Simulation summary

formula, theory, remark, result
amorphous Sb36Ge10Te54, r2SCAN with HSE06's shift, "a learned potential made the glass; this method failed a lab check: Tauc gap, between like materials", calculated optical band gap E_g from the Tauc plot 0.616 eV
Ge27Sb22Se51 glass (at.%), r2SCAN with HSE06's shift, "a learned potential made the glass; this method failed a lab check: Tauc gap, between like materials", calculated optical band gap E_g from the Tauc plot 0.982 eV
"Ta2O5–Al2O3–ZrO2–SiO2 glass (33.3 mol% Ta2O5, 29.3 mol% Al2O3, 24.4 mol% ZrO2, 13 mol% SiO2)", r2SCAN with HSE06's shift, a learned potential made the glass, calculated optical band gap E_g from the Tauc plot 5.02 eV; RI at 633 nm 1.941
"SiO2–ZnO–B2O3 glass (78.5 mol% SiO2, 16.8 mol% ZnO, 4.7 mol% B2O3)", r2SCAN with HSE06's shift, a learned potential made the glass, calculated optical band gap E_g from the Tauc plot 5.54 eV; RI at 633 nm 1.517
"Al2O3–HfO2–ZrO2 glass (37 mol% Al2O3, 32.9 mol% HfO2, 30.1 mol% ZrO2)", r2SCAN with HSE06's shift, a learned potential made the glass, calculated optical band gap E_g from the Tauc plot 5.58 eV; RI at 633 nm 1.915
"Ta2O5–Al2O3 glass (73 mol% Ta2O5, 27 mol% Al2O3)", r2SCAN with HSE06's shift, a learned potential made the glass, calculated optical band gap E_g from the Tauc plot 4.75 eV; RI at 633 nm 1.991
"SiO2–B2O3 glass (77.3 mol% SiO2, 22.7 mol% B2O3)", r2SCAN with HSE06's shift, a learned potential made the glass, calculated optical band gap E_g from the Tauc plot 8.31 eV; RI at 633 nm 1.460
Si0.64Al0.31Y0.05O0.59N0.82 glass, r2SCAN with HSE06's shift, a learned potential made the glass, calculated optical band gap E_g from the Tauc plot 4.84 eV; RI at 633 nm 1.889
amorphous Si86Zr14 oxide, r2SCAN with HSE06's shift, a learned potential made the glass, calculated optical band gap E_g from the Tauc plot 6.17 eV; RI at 633 nm 1.538
Se90Ge10 glass, r2SCAN with HSE06's shift, "a learned potential made the glass; this method failed a lab check: Tauc gap, between like materials", calculated optical band gap E_g from the Tauc plot 1.58 eV
"Ta2O5–HfO2–La2O3 glass (52.9 mol% Ta2O5, 31.9 mol% HfO2, 15.1 mol% La2O3)", r2SCAN with HSE06's shift, a learned potential made the glass, calculated optical band gap E_g from the Tauc plot 4.86 eV; RI at 633 nm 2.084
Hf0.82Zr0.1La0.08O0.94N0.68 glass, r2SCAN with HSE06's shift, a learned potential made the glass, calculated optical band gap E_g from the Tauc plot 3.37 eV; RI at 633 nm 2.423
"TiO2–BaO–Nb2O5 glass (73.1 mol% TiO2, 19.4 mol% BaO, 7.5 mol% Nb2O5)", r2SCAN with HSE06's shift, a learned potential made the glass, calculated optical band gap E_g from the Tauc plot 4.27 eV; RI at 633 nm 2.207
amorphous Al83Hf10Si7 oxide, r2SCAN with HSE06's shift, a learned potential made the glass, calculated optical band gap E_g from the Tauc plot 5.95 eV; RI at 633 nm 1.714
"Al2O3–Y2O3–HfO2 glass (78.1 mol% Al2O3, 12.4 mol% Y2O3, 9.5 mol% HfO2)", r2SCAN with HSE06's shift, a learned potential made the glass, calculated optical band gap E_g from the Tauc plot 5.91 eV; RI at 633 nm 1.759
amorphous Si73Al27 oxynitride with 62% N, r2SCAN with HSE06's shift, a learned potential made the glass, calculated optical band gap E_g from the Tauc plot 4.71 eV; RI at 633 nm 1.852
"TiO2–Nb2O5–Al2O3 glass (52.9 mol% TiO2, 24.3 mol% Nb2O5, 22.8 mol% Al2O3)", r2SCAN with HSE06's shift, a learned potential made the glass, calculated optical band gap E_g from the Tauc plot 4.21 eV; RI at 633 nm 2.098
Si0.58Al0.42O1.35N0.3 glass, r2SCAN with HSE06's shift, a learned potential made the glass, calculated optical band gap E_g from the Tauc plot 5.98 eV; RI at 633 nm 1.656
As49Se51 glass (at.%), r2SCAN with HSE06's shift, "a learned potential made the glass; this method failed a lab check: Tauc gap, between like materials", calculated optical band gap E_g from the Tauc plot 1.38 eV
"SiO2–B2O3–P2O5 glass (66.7 mol% SiO2, 16.7 mol% B2O3, 16.7 mol% P2O5)", r2SCAN with HSE06's shift, a learned potential made the glass, calculated optical band gap E_g from the Tauc plot 7.73 eV; RI at 633 nm 1.473
Ge37Sb25Te38 glass (at.%), r2SCAN with HSE06's shift, "a learned potential made the glass; this method failed a lab check: Tauc gap, between like materials", calculated optical band gap E_g from the Tauc plot 0.261 eV
"Al2O3–HfO2–Y2O3 glass (49.6 mol% Al2O3, 42.5 mol% HfO2, 7.9 mol% Y2O3)", r2SCAN with HSE06's shift, a learned potential made the glass, calculated optical band gap E_g from the Tauc plot 5.83 eV; RI at 633 nm 1.834
amorphous In39Sn39Ge22 oxide, r2SCAN with HSE06's shift, a learned potential made the glass, calculated optical band gap E_g from the Tauc plot 2.49 eV; RI at 633 nm 2.011
"Ta2O5–MgO–TiO2–HfO2 glass (24.2 mol% Ta2O5, 36 mol% MgO, 32.3 mol% TiO2, 7.5 mol% HfO2)", r2SCAN with HSE06's shift, a learned potential made the glass, calculated optical band gap E_g from the Tauc plot 4.53 eV; RI at 633 nm 2.083